Calculated properties

## KVCl6 (space group F-43m), (110) surface, 10.2 Å film
DFT (LDA) results
remark: doubtful: it includes the strain energy of another functional's geometry
surface energy: 0.1 J/m²

## BaZnGa (space group P63/mmc), (11-20) surface, 4.4 Å film
DFT-PBEsol results
surface energy: 0.7 J/m²

## Ta3Mo4 (space group R-3m), (10-11) surface, 11.4 Å film
r2SCAN+SOC results
remark: doubtful: it includes the strain energy of another functional's geometry
surface energy: 3.4 J/m²

## Pt3SrSi2 (10-10) surface (space group P63/mmc, hexagonal), thickness t = 10.9 Å
r2SCAN+SOC results
remark: doubtful: it includes the strain energy of another functional's geometry
surface energy: 1.5 J/m²

## NiIrCaP2 (100) surface (space group I-4m2, tetragonal), thickness t = 9.9 Å
r2SCAN+rVV10 results
surface energy: 1.3 J/m²

## Sc3IrO (space group R-3c), (10-10) surface, 5.3 Å film
DFT-HSE06 results
remark: doubtful: it includes the strain energy of another functional's geometry
surface energy: 1.3 J/m²

## MgCd3SeTe3 (space group P3m1), (11-20) surface, 6.8 Å film
DFT-r2SCAN results
surface energy: 0.3 J/m²

## Au5Ba (10-10) surface (space group P6/mmm, hexagonal), thickness t = 8.0 Å
PET-OMAD-S (machine-learned potential) results
surface energy: 1.1 J/m²

## PuTe2 (100) surface (space group P4/nmm, tetragonal), thickness t = 10.9 Å
DFT-HSE06 results
remark: doubtful: it includes the strain energy of another functional's geometry
surface energy: 0.5 J/m²

## GaInAsSb (110) surface (space group P4mm, tetragonal), thickness t = 8.1 Å
r2SCAN+SOC results
surface energy: 0.3 J/m²

## Ag3AsS4 (100) surface (space group Pmn21, orthorhombic), thickness t = 3.9 Å
DFT-HSE06 results
surface energy: 0.3 J/m²

## CuPd2V (110) surface (space group P4/mmm, tetragonal), thickness t = 3.8 Å
DFT-HSE06 results
remark: doubtful: it includes the strain energy of another functional's geometry
surface energy: 1.3 J/m²

## Bi2Sc4O (100) surface (space group I4/mmm, tetragonal), thickness t = 4.3 Å
DFT (LDA) results
remark: doubtful: it includes the strain energy of another functional's geometry
surface energy: 1.2 J/m²

## CsPb2F5 (space group I4/mmm), (100) surface, 4.7 Å film
DFT-HSE06 results
remark: doubtful: the cells may differ in a second way, such as a distortion that only some of them made, so their differences needn't come from the stated change
surface energy: 0.1 J/m²

## HgLi2SiSe4 (100) surface (space group I-42m, tetragonal), thickness t = 11.4 Å
DFT-PBEsol results
surface energy: 0.4 J/m²

## In4Rh3 (0001) surface (space group R-3m, rhombohedral), thickness t = 21.7 Å
DFT-r2SCAN results
surface energy: 1.1 J/m²